Calculated properties

[r²SCAN with semicore states] a-InGaZnO4 obtained at a quenching rate of 270 K ps⁻¹, O atom (bonded to 2 In, 1 Ga and 1 Zn at 1.89 to 2.33 Å), defect-free, quenched sample 4 (remark: such values missed their lab check; a learned potential made the glass): electric quadrupole coupling constant C_Q of the O-17 nucleus = 3.13 MHz
[LAK on r²SCAN geometries] Ga2O3 (amorphous), O atom (bonded to 3 Ga; 2.81 Å from the defect) at an O vacancy (charge 0; the missing O was bonded to 2 Ga; nearest metals Ga at 1.3 Å, Ga at 1.6 Å, Ga at 3.0 Å, Ga at 3.5 Å and Ga at 3.7 Å) (remark: such values missed their lab check; a learned potential made the glass; includes a lasting rearrangement of the glass): electric quadrupole coupling constant C_Q of the O-17 nucleus = 5.30 MHz
[HSE06 on r²SCAN geometries] amorphous In-Ga-Zn oxide (In:Ga:Zn = 4:2:3), O atom (bonded to 3 In and 1 Zn; 3.98 Å from the defect) at interstitial H (charge -1; as a hydroxyl; nearest metals Zn at 2.6 Å, In at 2.6 Å, In at 2.7 Å, Ga at 2.8 Å and Ga at 3.1 Å) (remark: such values missed their lab check; a learned potential made the glass; it may ionize in a larger cell; metals trap two of the electrons, and in HSE06 such forms are almost never as stable as charge +1): electric quadrupole coupling constant C_Q of the O-17 nucleus = -1.87 MHz
[HSE06 on r²SCAN geometries] a-InZnO (In:Zn = 1:1), O atom (bonded to 2 In and 2 Zn; 3.42 Å from the defect) at an O vacancy holding one H (charge +1; as H on metal; the missing O was bonded to 2 In and 1 Zn; nearest metals Zn at 1.9 Å, In at 1.9 Å, In at 2.1 Å, Zn at 3.4 Å and Zn at 3.5 Å) (remark: such values missed their lab check; a learned potential made the glass; the sign means little, as η is near 1): electric quadrupole coupling constant C_Q of the O-17 nucleus = 2.85 MHz